First-principles data

Formula; System; Functional; Remark; E_seg relative to the most stable bulk Cu site (negative = bound) [eV]
C migration along the Σ5 (210)[001] symmetric tilt grain boundary in fcc Cu; -; PBEsol; the same calculation in r2SCAN missed its lab check; -0.86
C diffusion along the coincidence interface of Cu(001) with TiN(001); coincidence-site match of 13:9 surface cells, θ = 33.7°, TiN strain 1.5%, 1.5%; r²SCAN; "this method missed its lab check; an idealized interface"; -1.44
interfacial diffusion of H at the Cu(111)/TaN(0001) coincidence interface with N-terminated WC-type TaN; coincidence-site match of 4:3 surface cells, θ = 30°, TaN strain -0.6%, -0.6%; r²SCAN; "this method missed its lab check; an idealized interface"; -0.56